First-principles data

Calculations on monoclinic Rb<sub>2</sub>SiS<sub>3</sub> (space group C2/m) with HSE06 yield a computed energy band gap of 3.91 eV.
Calculations on scheelite-type scandium vanadate (space group I4<sub>1</sub>/a) with r2SCAN yield a net spin moment of 0.00 Bohr magnetons per atom.
With rev-vdW-DF2, we obtain for rhombohedral Sb<sub>8</sub>Se<sub>3</sub> (space group R-3m) a ρ of 6.22 g/cm3, an energy relative to the most stable decomposition products of 7 meV atom⁻¹ and a density of states at the Fermi level of 0.07 per eV per atom.
With the RPA on the volume (on r2SCAN's orbitals), we obtain for orthorhombic Th<sub>2</sub>Si<sub>3</sub> (space group Imm2) an equilibrium volume V<sub>0</sub> within the random phase approximation (RPA) of 23.01 Å³ per atom.
Calculations on the (130) surface of orthorhombic Fe<sub>4</sub>O<sub>5</sub> (space group Cmcm) with r2SCAN yield a surface energy σ of 0.96 J m⁻².
With r2SCAN, we obtain for orthorhombic V<sub>3</sub>WIr<sub>4</sub> (space group Cmmm) (remark: the magnetic order is undecided) a maximum local moment m<sub>max</sub> of 0.50 Bohr magnetons, a magnetization of 0.08 T, a Fermi-level spin polarization magnitude of 14 % and an energy change from FM to the most stable non-FM ordering of 0.0 meV per magnetic atom.
With r2SCAN, we obtain for PbMg2F6 (space group P-31m) a net spin moment of 0.00 Bohr magnetons per atom.
With diffusion Monte Carlo on cohesion (with LDA's fixed nodes), we obtain for sinoite (disilicon dinitride oxide) a cohesive energy E<sub>coh</sub> from diffusion quantum Monte Carlo of 6.255 eV atom⁻¹.
With r2SCAN, we obtain for orthorhombic Gd<sub>2</sub>Ni<sub>2</sub>Al (space group Immm) (remark: not an altermagnet) a degree of spin polarisation of a current flowing in the best direction of 0.00 %, a maximal altermagnetic spin-splitting energy of 0.00 eV and an average altermagnetic (AM) splitting of opposite-spin bands of 0.000 eV.
With r2SCAN, we obtain for rhombohedral TiNb<sub>2</sub>C<sub>2</sub> (space group R-3m) a ρ of 6.83 g/cm3, an energy relative to the most stable decomposition products of -14 meV atom⁻¹, a cohesive energy of 7.32 eV atom⁻¹ and a density of states at the Fermi level of 0.23 per eV per atom.
With r2SCAN, we obtain for cubic HfZn (space group Pm-3m) a ρ of 11.52 g/cm3, an energy relative to the most stable decomposition products of 6 meV atom⁻¹, a cohesive energy of 4.19 eV atom⁻¹ and a density of states at the Fermi level of 0.23 per eV per atom.
With r2SCAN, we obtain for monoclinic BiNb<sub>2</sub>O<sub>6</sub> (space group C2/m) a net spin moment of 0.00 Bohr magnetons per atom.
With r2SCAN, we obtain for Th2Al2C3 (space group Pnnm) a formation energy of -0.46 eV atom⁻¹.
With OFR2, we obtain for FeAl6 (space group Cmcm) a formation energy of -0.18 eV atom⁻¹.
Calculations on triclinic Sr<sub>2</sub>MoO<sub>5</sub> (space group P1) with HSE06 yield a cell volume per atom of 16.6 Å³ per atom.
Calculations on monoclinic ordered AgInSe<sub>0.5</sub>S<sub>1.5</sub> (space group C2) with r2SCAN+rVV10 yield a cell volume per atom of 25.0 Å³ per atom.
With r2SCAN, we obtain for zinc silicate phase II a net spin moment of 0.00 Bohr magnetons per atom.
With r2SCAN+rVV10, we obtain for orthorhombic Ba<sub>2</sub>IrO<sub>5</sub> (space group Pnma) a ρ of 7.66 g/cm3, an energy relative to the most stable decomposition products of -22 meV atom⁻¹ and a cohesive energy of 5.42 eV atom⁻¹.
Calculations on the (130) surface of Ni4GeB (space group C2/c) (no spin) with r2SCAN yield a surface energy σ of 1.72 J m⁻².
Calculations on the (10-11) surface of rhombohedral ordered Zr<sub>0.5</sub>Ti<sub>1.5</sub>C (space group R-3m) with r2SCAN yield a surface energy σ of 2.53 J m⁻².
Calculations on cubic antiperovskite Na<sub>3</sub>OCl with HSE06 yield a computed minimum direct band gap of 3.58 eV.
Calculations on orthorhombic Sr<sub>4</sub>Fe<sub>6</sub>O<sub>13</sub> (space group Iba2) with HSE06 yield a computed minimum direct band gap of 2.55 eV and a ρ of 5.10 g/cm3.
With r2SCAN, we obtain for Sm4Co3Ga16 (space group P4/mmm) (remark: 4f moments left out) a net spin moment of 0.00 Bohr magnetons per atom.
With r2SCAN, we obtain for tetragonal Sc<sub>2</sub>Co<sub>5</sub>AlB<sub>2</sub> (space group P4/mbm) a maximum local moment m<sub>max</sub> of 0.49 Bohr magnetons, a magnetization of 0.03 T and a Fermi-level spin polarization magnitude of 3 %.